DFT results

Task: estimate the LDA result for a sheet of MoSSe (P63mc) (2 layers) (remark: doubtful).
Answer: electron affinity 3.90 eV

Task: estimate the HSE06 result for a (11-20) slab of rhombohedral lead tin telluride (PbSnTe2) (R-3m) (4.5-Å-thick slab).
Answer: electron affinity 3.48 eV

Task: estimate the PBEsol result for the orthorhombic As2GaIn2N(100) surface (Imm2) (5.8-Å-thick slab).
Answer: electron affinity 4.29 eV

Q: What does LDA give for a (11-20) slab of hexagonal yttrium scandium aluminum oxide (Y2ScAlO6) (P-6m2) (5.3-Å-thick slab)?
A: The electron affinity is 2.24 eV.

Q: What does PBEsol give for a (100) slab of monoclinic indium gallium arsenide (In2Ga3As5) (C2) (18.5-Å-thick slab)?
A: The electron affinity is 3.91 eV.

Task: estimate the PBE+D4 result for a two-dimensional crystal of monoclinic Bi3SbTe6 (Cm) (1 layer thick) (remark: doubtful).
Answer: electron affinity 4.35 eV

Task: estimate the PBE result for a (10-10) slab of trigonal indium gallium aluminum nitride (In2GaAl3N6) (P31m) (14.8-Å-thick slab).
Answer: electron affinity 3.89 eV

Task: estimate the LDA result for a (010) slab of orthorhombic tantalum oxide (Ta2O5) (Cmmm) (12.9-Å-thick slab).
Answer: electron affinity 5.01 eV
As measured, Ta2O5 (phase not stated) has an electron affinity of 3.2 eV.